Simulation summary

According to DD-PBE0 on HSE06 geometries, Ca on Ga's site next to interstitial H in β-Ga2O3 [C2/m] (charge +1, spin 1/2, on the Ga site with 6 O at a mean 2.00 Å, about C1 symmetry, nucleus: Ga with 4 O at 1.80 to 1.90 Å, 1.9 Å from the atom with the most spin) (remark: the isotropic part lacks core polarization) has an isotropic hf interaction constant a of ⁶⁹Ga of -71.8 MHz and a ⁶⁹Ga anisotropic hyperfine parameter b (A∥ = a + 2b) of 1.97 MHz. According to PBEsol on HSE06 geometries, O substituting for N next to Li substituting for Ga in gallium nitride (charge 0, spin 1/2, about Cs symmetry, nucleus: Ga with 4 N at 1.93 to 1.95 Å, 1.94 Å from the atom with the most spin) (remark: the isotropic part lacks core polarization) has an isotropic hf interaction constant a of ⁶⁹Ga of -68.0 MHz and a ⁶⁹Ga anisotropic hyperfine parameter b (A∥ = a + 2b) of -1.89 MHz. At the r2SCAN on HSE06 geometries level, Si substituting for Ga next to Si substituting for Ga in gallium phosphide (charge +1, spin 1/2, about C2v symmetry, nucleus: Ga with 4 P at 2.35 to 2.37 Å, 7.66 Å from the atom with the most spin, mean of 2 alike) (remark: rough, as it's sensitive to the k-mesh; the isotropic part lacks core polarization; in a test radical the isotropic part was over 25% off the all-electron value) shows an isotropic hf interaction constant a of ⁶⁹Ga of 89.5 MHz and a ⁶⁹Ga anisotropic hyperfine parameter b (A∥ = a + 2b) of 2.76 MHz.